Simulation summary

FePt4 (C2)
functional: r2SCAN meta-GGA
Fe-3d N(E_F) per eV per Fe atom: 0.46
Pt-5d N(E_F) per eV per Pt atom: 0.55

Cu2InGeTe4 (I-42m)
functional: r2SCAN+rVV10
Cu-3d N(E_F) per eV per Cu atom: 0.20
In-5s N(E_F) per eV per In atom: 0.045
In-5p N(E_F) per eV per In atom: 0.15
Ge-4s N(E_F) per eV per Ge atom: 0.63
Ge-4p N(E_F) per eV per Ge atom: 0.058
Te-5s N(E_F) per eV per Te atom: 0.023

NbFe2Pd6 (C2/m)
functional: r2SCAN meta-GGA
Nb-4d N(E_F) per eV per Nb atom: 1.14
Fe-3d N(E_F) per eV per Fe atom: 0.86
Pd-4d N(E_F) per eV per Pd atom: 0.28

Sr5Rh3 (P63/mcm)
functional: r2SCAN meta-GGA
Sr-4d N(E_F) per eV per Sr atom: 0.36
Rh-4d N(E_F) per eV per Rh atom: 0.34

FeGeP6 (C2/m)
functional: r2SCAN meta-GGA
Fe-3d N(E_F) per eV per Fe atom: 0.22
Ge-4s N(E_F) per eV per Ge atom: 0.046
Ge-4p N(E_F) per eV per Ge atom: 0.009
P-3p N(E_F) per eV per P atom: 0.057

LaBi2Cu2O4Se2 (I4/mmm)
functional: r2SCAN+rVV10
Se-4p N(E_F) per eV per Se atom: 0.60

ZrTiFe (Imma)
functional: r2SCAN meta-GGA
Zr-4d N(E_F) per eV per Zr atom: 0.52
Ti-3d N(E_F) per eV per Ti atom: 0.50
Fe-3d N(E_F) per eV per Fe atom: 0.29

Zn11In (I41/amd)
functional: r2SCAN meta-GGA
Zn-3d N(E_F) per eV per Zn atom: 0.005
In-5s N(E_F) per eV per In atom: 0.099
In-5p N(E_F) per eV per In atom: 0.23